With GGA-PBE, we obtain for RuCuAl4 (P4/mmm) an electronic density of states near the Fermi level (within about 0.2 eV) of 0.482 states/eV per atom.
With B3LYP, we obtain for SnSi2O6 (C2) a theoretical E_gap of 5.46 eV.